Computed values

AsP6Ru16V6 in Fm-3m; PBE; formation enthalpy: -0.21 eV/atom
IrSeTe in Pmn21; PET-MAD-S 1.6 (machine-learned potential); Voigt–Reuss–Hill shear modulus: 46.10 GPa; E_VRH: 120.9 GPa; Poisson's ratio (Hill): 0.311; longitudinal sound velocity vl (polycrystalline): 4.092 km/s; transverse wave speed cT in a polycrystalline solid: 2.142 km/s; Debye characteristic temperature from elastic data: 254.7 K